a-InGaZnO4 at a low density of 4.75 g/cm³, O atom (bonded to 2 In and 2 Zn; 3.89 Å from the defect) at interstitial H (charge +1; as a hydroxyl; nearest metals Ga at 2.4 Å, In at 2.7 Å, Zn at 2.9 Å, In at 2.9 Å and Zn at 3.2 Å); HSE06 on r²SCAN geometries (remark: such values missed their lab check; a learned potential made the glass); ¹⁷O quadrupolar coupling constant C_Q: 2.25 MHz